Na2CdGeSe3S [Cm] was studied in DFT-PBEsol, where its static dielectric constant equals 14.5.

orthorhombic FrCs3Cl4 [No. 65] was studied in DFT-r2SCAN, where its static dielectric constant equals 5.5.